Simulation summary

When Ba5Nb4O15 (P-3m1) is calculated with r2SCAN, harmonic, the lowest Γ-point optical phonon frequency (r2SCAN, negative if imaginary) is 66 cm⁻¹, the frequency of the top phonon branch at Γ at the r2SCAN level, ignoring LO-TO splitting is 849 cm⁻¹, the lowest wavenumber of the cell-doubling phonons calculated with r2SCAN (negative if imaginary) is 35 cm⁻¹, the largest imaginary phonon frequency (r2SCAN, given as negative, 0 if none) is 0 cm⁻¹, the phonon cutoff frequency from r2SCAN is 855 cm⁻¹ and the avg. phonon freq. (DFT, r2SCAN) is 309 cm⁻¹. We ran Boltzmann equation in PET-OMat, on a structure that the potential relaxed and DFT didn't on Co2V2O7 (P21/c) (temperature: 300) (remark: without scattering by spins) and found that its lattice thermal conductivity along the b axis at 300 K from the Boltzmann transport equation with a machine-learning potential is 4.08 W/mK and its lattice thermal conductivity along the c axis at 300 K (BTE, MLIP) is 4.04 W/mK.